DFT results

Calculations on ordered Ta<sub>0.5</sub>Nb<sub>0.5</sub>C(11-20) (P-6m2, #187) (film 7.4 angstroms in thickness) with PET-OMAD-S (machine-learned potential) yield an E<sub>surf</sub> of 2.3 J m-2.
Calculations on Hg<sub>3</sub>Cd<sub>3</sub>S<sub>3</sub>Te<sub>2</sub>Se (P31m, #157) with DFT-PBE yield a highest Γ-point phonon frequency of the simulation cell of 234.8 cm-1 and an energy relative to the composition-weighted average of CdHgSSe and CdHgSTe in their P3m1 forms of -0.440 meV/atom.
Calculations on a neutral cadmium-site vacancy (V<sub>Cd</sub>) (site 1 of 4) in Hg<sub>2</sub>Cd<sub>4</sub>S<sub>5</sub>Te (P1, #1) (24-atom supercell, referenced to the pure elements) with DFT-PBE yield an E<sub>f</sub> of 3.4 eV.
With PBEsol+U, we obtain for the (110) surface of HfTiO4 (I41md) (9.4 Å film) an electron affinity (EA) of 4.4 eV.
Calculations on the (11-20) surface of GaAlN2 (P3m1) (6.3 Å film) with DFT-PBE (remark: doubtful: it includes the strain energy of another functional's geometry) yield an E<sub>surf</sub> of 2.0 J m-2.
Calculations on a neutral magnesium-site vacancy (V<sub>Mg</sub>) in ordered Mg<sub>0.5</sub>Zn<sub>0.5</sub>O (R-3m, #166) (periodic cell with 28 atoms) with DFT-PBE yield a total magnetization of the cell of 2 μB and a maximum site-projected spin moment of 0.206 μB.
Calculations on a lead-for-lithium substitution (Pb<sub>Li</sub>) (next to 4 Bi and 4 Li) in cubic BiLi<sub>3</sub> (on 1 of 24 sublattice sites) with PBE+D3(BJ) (remark: doubtful: it includes the strain energy of another functional's geometry) yield a substitution energy of 2.4 eV.
With r²SCAN+rVV10, we obtain for NbHf<sub>3</sub>C<sub>4</sub> (R-3m, #166) a DOS within ~0.4 eV of E<sub>F</sub> of 0.211 states/eV per atom.
Calculations on the (001) surface of CoWP (Pnma) (13.4 Å film) with revPBE yield a DOS within ~0.2 eV of E<sub>F</sub> of 0.670 states/eV per atom.
With DFT (LDA), we obtain for ScInO<sub>3</sub>(100) (C2/m, #12) (film 17.2 angstroms in thickness) (remark: doubtful: it includes the strain energy of another functional's geometry) an E<sub>surf</sub> of 1.2 J m-2.
Calculations on Hf substituting for Bi in rhombohedral BiAlO3 (R3c) (12.5% Hf) with DFT-r2SCAN yield a cell parameter a of 5.343 Å, a c of 13.24 Å, an average distance from the impurity site to the 6 nearest atoms of 2.164 Å and a relative variation of the volume per atom of -1.664 %.
Calculations on Re<sub>2</sub>NbTa<sub>2</sub>Sc (Cm, #8) with PET-OMAD-S (machine-learned potential) yield a mean atomic volume of 18 Å3/atom.
With DFT-r2SCAN, we obtain for the (001) surface of rammelsbergite (NiAs2) (Pnnm) (8.9 Å film) a work function Φ of 5.0 eV.
With DFT-PBE, we obtain for Sc4AlN5 (C2/m) a minimum nearest-neighbour distance of 2.149 Å.
Calculations on a neutral tellurium-on-indium antisite defect (Te<sub>In</sub>) in chalcopyrite InLiTe<sub>2</sub> (32-atom supercell, referenced to the pure elements) with DFT-PBEsol yield an E<sub>f</sub> of 2.4 eV.
Calculations on Ag<sub>3</sub>Au(11-20) (R-3m, #166) (film 4.3 angstroms in thickness) with MACE-MPA-0 (machine-learned potential) yield an E<sub>surf</sub> of 0.9 J m-2.
Calculations on Bi substituting for Si in Co4SiGe3 (R3) (1 in 4) with PET-MAD-S 1.6 (machine-learned potential) yield a substitution energy of 3.5 eV.
Calculations on Zr substituting for Ti in Hf3TiN4 (Pm-3m) (1 in 4) with DFT-PBE yield a DOS within ~0.4 eV of E<sub>F</sub> of 0.330 states/eV per atom.
Calculations on Zn6S5Se (Cm) with DFT-PBEsol yield a theoretical width of the largest electronic gap close to E<sub>F</sub> of 1.571 eV and a theoretical E<sub>LUMO</sub> − E<sub>HOMO</sub> of 1.571 eV.
Calculations on Al<sub>3</sub>Cu(010) (C2/m, #12) (film 7.0 angstroms in thickness) with PET-OMat-S (machine-learned potential) yield an E<sub>surf</sub> of 1.0 J m-2.
Calculations on WHfO<sub>4</sub> (Pc, #7) with r²SCAN+D3(BJ) yield a DOS within ~0.4 eV of E<sub>F</sub> of 0.325 states/eV per atom.
With vdW-DF, we obtain for the (10-10) facet of lonsdaleite (C) (P6<sub>3</sub>/mmc, #194) (8.7-Å-thick slab passivated with hydrogen) an electron affinity (EA) of 0.5 eV.
Calculations on MoW<sub>2</sub>Ta<sub>2</sub> (I4mm, #107) with DFT-PBE yield a cell parameter a of 3.219 Å, a c of 16.16 Å, a calculated density of 16.37 g cm⁻³, a mean NN distance of 2.768 Å and a minimum nearest-neighbour distance of 2.735 Å.
With optB88-vdW, we obtain for Al substituting for Co in CoNi2S4 (Fddd) (1 in 4) a DOS within ~0.4 eV of E<sub>F</sub> of 0.542 states/eV per atom.